DFT results

According to transition-state theory on rev-vdW-DF2//r2SCAN+rVV10 (no better than guessing on published processes), the initial uptake of tricarbonyl(trimethylenemethane)ruthenium with no inhibitor on bare Ir(111) versus amorphous SiO2 with 4.1 OH per nm² (precursor at 10 Pa) (remark: this method missed its lab check on sticking probabilities; first steps on ideal surfaces, not a film's selectivity; one patch of a glass that a learned potential made; the reference surface relaxed to a lower form; the slab has a lower form; this approach missed its lab check on selectivity; uptake on Ir(111) may be too high) has a log10(R_Ir(111)/R_SiO2) for uptake at 150 °C of 8.7.